How well do first-principles methods describe Al2S3 (R-3c)?

Density
- calculated, DFT (PBEsol): 2.919 g/cm³
- calculated, DFT (PBE): 2.846 g/cm³
- calculated, HSE06 hybrid DFT: 2.91 g/cm³
- calculated, r2SCAN meta-GGA: 2.89 g/cm³
- calculated, HSE06+D3: 3.01 g/cm³
- calculated, r²SCAN+rVV10: 2.91 g/cm³
- expt.: 2.36 g/cm³ (γ)